## amorphous indium zinc oxide with an atomic In:Zn ratio of 2:1, In atom (bonded to 5 O at 2.02 to 2.30 Å), undefected host, quenched structure no. 7
DFT (r2SCAN) results
remark: such values missed their lab check, which had only other elements; a learned potential made the glass
¹¹⁵In quadrupole coupling C_Q (eQV_zz/h): -212 MHz
η (EFG): 0.51

## amorphous multicomponent oxide with In, Ga and Zn cations in a mole ratio of 2:3:1, In atom (bonded to 5 O; to 6 O without the defect; 2.51 Å from the defect) at an O vacancy (charge +2; the missing O was bonded to 2 In and 1 Ga; nearest metals In at 1.7 Å, Ga at 2.1 Å, In at 2.5 Å, Ga at 2.8 Å and Zn at 3.0 Å)
LAK on r²SCAN geometries results
remark: such values missed their lab check, which had only other elements; a learned potential made the glass; includes a lasting rearrangement of the glass
¹¹⁵In quadrupole coupling C_Q (eQV_zz/h): 325 MHz

## amorphous indium zinc oxide with an atomic In:Zn ratio of 5:1, In atom (bonded to 5 O and 1 H; to 6 O without the defect; 2.13 Å from the defect) at an O vacancy with one H 3.4 Å away (charge -1; as H on metal; the missing O was bonded to 3 In and 1 Zn; the metals nearest to the vacant site are In at 1.7 Å, In at 2.0 Å, In at 2.4 Å, In at 2.5 Å and Zn at 3.7 Å)
DFT (r2SCAN) results
remark: such values missed their lab check, which had only other elements; a learned potential made the glass; the structure isn't a minimum in HSE06; it may ionize in a larger cell; metals trap two of the electrons, and in HSE06 such forms are almost never as stable as charge +1
¹¹⁵In quadrupole coupling C_Q (eQV_zz/h): 252 MHz
η (EFG): 0.52

## amorphous indium gallium oxide with an atomic In:Ga ratio of 2:1, In atom (bonded to 6 O; 2.43 Å from the defect) at interstitial H (charge +1; as a hydroxyl; nearest metals In at 2.4 Å, In at 2.4 Å, In at 2.7 Å, Ga at 2.7 Å and Ga at 2.9 Å)
DFT (r2SCAN) results
remark: such values missed their lab check, which had only other elements; a learned potential made the glass
¹¹⁵In quadrupole coupling C_Q (eQV_zz/h): 240 MHz
η (EFG): 0.81

## amorphous multicomponent oxide with In, Ga and Zn cations in a mole ratio of 3:2:1, In atom (bonded to 5 O; 3.64 Å from the defect) at interstitial H (charge -1; as H on metal; nearest metals In at 1.8 Å, Ga at 2.5 Å, Zn at 2.7 Å, In at 3.0 Å and Ga at 3.1 Å)
LAK on r²SCAN geometries results
remark: such values missed their lab check, which had only other elements; a learned potential made the glass; usually not the lowest form at this charge
¹¹⁵In quadrupole coupling C_Q (eQV_zz/h): 193 MHz

## amorphous In-Ga-Zn oxide (In:Ga:Zn = 4:1:1), In atom (bonded to 5 O and 1 H; to 6 O without the defect; 2.01 Å from the defect) at an O vacancy holding one H (charge +1; as H on metal; the missing O was bonded to 4 In; nearest metals In at 2.1 Å, In at 2.3 Å, In at 2.5 Å, In at 2.6 Å and Ga at 3.3 Å)
DFT (r2SCAN) results
remark: such values missed their lab check, which had only other elements; a learned potential made the glass; the sign means little, as η is near 1
¹¹⁵In quadrupole coupling C_Q (eQV_zz/h): 178 MHz
η (EFG): 0.99

## amorphous multicomponent oxide with In, Ga and Zn cations in a mole ratio of 10:1:1, In atom (bonded to 6 O; 3.89 Å from the defect) at interstitial H (charge -1; as a hydroxyl; nearest metals Ga at 2.7 Å, Zn at 2.7 Å, In at 2.8 Å, In at 3.0 Å and In at 3.2 Å)
LAK on r²SCAN geometries results
remark: such values missed their lab check, which had only other elements; a learned potential made the glass; it may ionize in a larger cell; metals trap two of the electrons, and in HSE06 such forms are almost never as stable as charge +1; includes a lasting rearrangement of the glass
¹¹⁵In quadrupole coupling C_Q (eQV_zz/h): -246 MHz

## amorphous indium gallium oxide with an atomic In:Ga ratio of 1:1, In atom (bonded to 6 O at 2.09 to 2.29 Å), undefected host, quenched structure no. 8
DFT (r2SCAN) results
remark: such values missed their lab check, which had only other elements; a learned potential made the glass
¹¹⁵In quadrupole coupling C_Q (eQV_zz/h): -136 MHz
η (EFG): 0.41

## In2O3 with an amorphous structure, In atom (bonded to 5 O; 3.09 Å from the defect) at interstitial H (charge -1; as H on metal; nearest metals In at 1.8 Å, In at 2.0 Å, In at 3.1 Å, In at 3.2 Å and In at 3.2 Å)
HSE06 on r²SCAN geometries results
remark: such values missed their lab check, which had only other elements; a learned potential made the glass; usually not the lowest form at this charge
¹¹⁵In quadrupole coupling C_Q (eQV_zz/h): -218 MHz

## amorphous In-Ga oxide (In:Ga = 1:2), In atom (with a share of the trapped electrons; neighbours O at 2.12, 2.19 and 2.28 Å; H at 2.18 Å; nearest metal In at 2.87 Å; 2.06 Å from the defect) at an O vacancy holding one H (charge -1; as H on metal; the missing O was bonded to 1 In and 2 Ga; nearest metals Ga at 1.8 Å, In at 2.1 Å, Ga at 2.4 Å, In at 3.0 Å and Ga at 3.6 Å)
HSE06 on r²SCAN geometries results
remark: such values missed their lab check, which had only other elements; a learned potential made the glass; it may ionize in a larger cell; metals trap two of the electrons, and in HSE06 such forms are almost never as stable as charge +1
¹¹⁵In quadrupole coupling C_Q (eQV_zz/h): -346 MHz
η (EFG): 0.35

## amorphous In-Ga oxide (In:Ga = 3:1), In atom (bonded to 6 O; 3.79 Å from the defect) at an O vacancy (charge 0; the missing O was bonded to 2 In and 2 Ga; nearest metals Ga at 1.7 Å, In at 2.3 Å, Ga at 2.4 Å, In at 2.5 Å and Ga at 3.5 Å)
LAK on r²SCAN geometries results
remark: such values missed their lab check, which had only other elements; a learned potential made the glass; the structure isn't a minimum in HSE06; it may ionize in a larger cell
¹¹⁵In quadrupole coupling C_Q (eQV_zz/h): 65 MHz

## amorphous In-Zn oxide (In:Zn = 1:2), In atom (bonded to 6 O at 2.15 to 2.48 Å), defect-free, quenched sample 5
DFT (r2SCAN) results
remark: such values missed their lab check, which had only other elements; a learned potential made the glass
¹¹⁵In quadrupole coupling C_Q (eQV_zz/h): 251 MHz
η (EFG): 0.45